{"formula": "tetragonal InAlP2 (indium aluminum phosphide)", "sg": "P-4m2", "case": "Nb-for-Al substitution (Nb_{Al})", "xc": "HSE", "distance between Nb and its nearest neighbor P in the -1 charge state [Å]": 2.49, "Nb off-site displacement, q = -1 [Å]": 0.12}